DFT results

When Sr2HfNbSe6 (P4/mmm) is calculated with revTPSS, the mean atomic volume is 27 A^3/atom.